Calculated properties

Q: What does vdW-DF3-opt1 give for monoclinic AgCuZnSnSe4 (C2) (C2 site ordering) (remark: doubtful: it includes the strain energy of another functional's geometry)?
A: The configurational energy (I-4 ordering taken as zero) is -2.330 meV atom⁻¹.

Task: estimate the HSE06 result for orthorhombic MgCuAgI4 (Ama2).
Answer: configurational energy (I-4 ordering taken as zero) 6.088 meV atom⁻¹

Task: estimate the PBEsol result for orthorhombic ZnGa2Po4 (Ama2).
Answer: configurational energy (I-4 ordering taken as zero) 11.88 meV atom⁻¹

Q: What does LDA give for orthorhombic Li2BeSiTe4 (Ama2) (remark: doubtful: it includes the strain energy of another functional's geometry)?
A: The configurational energy (I-4 ordering taken as zero) is 134.9 meV atom⁻¹.